PET-OMat-S (machine-learned potential) predicts that ordered Mg₀.₅Zn₀.₅Se₀.₅S₀.₅ in Cc, #9 has an energy relative to the composition-weighted average of MgZnSe₂ and MgZnS₂ in their I-42d forms of 4.687 meV atom⁻¹.